formula  space group  system  method  remark  result
Pd3Be16Zn5 intermetallic  P-43m, no. 215  point defect H_i  r²SCAN  -  binding energy of one added H atom -1.28 eV; volume that one added H atom takes up 4.8 Å³
LuSc4RhPd3Cu  P4/nmm, no. 129  point defect H_i  r²SCAN  -  binding energy of one added H atom 1.10 eV; volume that one added H atom takes up 0.4 Å³; change of the cell's net moment with one H atom added 0.00 μB
NiPt3Si4  Pm  interstitial H  r²SCAN  in a cell of 16 atoms  binding energy of one added H atom -1.28 eV; volume that one added H atom takes up 4.3 Å³
osmium iridium phosphide (Os2IrP6)  Pnnm, no. 58  point defect H_i  r²SCAN  -  binding energy of one added H atom -0.54 eV; volume that one added H atom takes up 7.6 Å³; change of the cell's net moment with one H atom added 0.00 μB